At the Meep, on r2SCAN level, TiW3N4 in Pm-3m shows an extinction ratio of the wire-grid polariser at a wavelength of 248 nm of 15.9 dB and a 248 nm transmittance as a wire-grid polarizer of 43 %.